Computed values

Formula, System, Method, Remark, Result
InGaZnO₄ quenched into the amorphous state at 270 K ps⁻¹, "Zn atom (bonded to 4 O; 3.84 Å from the defect) at interstitial H (charge -1; as H on metal; nearest metals Zn at 1.7 Å, In at 2.0 Å, Zn at 2.1 Å, Ga at 2.7 Å and Ga at 3.4 Å)", LAK on r2SCAN geometries, such values missed their lab check; a learned potential made the glass; usually not the lowest form at this charge, electric quadrupole interaction constant C_Q(⁶⁷Zn) 26.8 MHz
a-InGaZnO (In:Ga:Zn = 1:3:6), "Zn atom (bonded to 4 O; 3.41 Å from the defect) at an O vacancy (charge +2; the missing O was bonded to 1 In and 2 Zn; nearest metals In at 2.1 Å, Zn at 2.3 Å, Zn at 3.0 Å, Ga at 3.3 Å and Zn at 3.4 Å)", DFT (r2SCAN), such values missed their lab check; a learned potential made the glass, electric quadrupole interaction constant C_Q(⁶⁷Zn) 35.4 MHz; η_Q 0.28